Computed values

cubic LaAlO$_{3}$(110) (distorted by relaxation)/Ir(110) stack by r2SCAN+rVV10 (remark: this method missed its lab check) => electronic permittivity of the film along the normal 4.47